| Formula | Symmetry | Case | Method | Remark | Result |
|---|---|---|---|---|---|
| Zr3Sn | Pm-3m | (111) surface, 12.7 Å film | HSE06 | doubtful: it includes the strain energy of another functional's geometry | surface energy per unit area 1.51 J m⁻² |
| CaMoO$_4$ | I4$_1$/amd | point defect $\mathrm{Nb_{Mo}}$, 1 in 6 | r²SCAN | - | substitution energy 1.02 eV |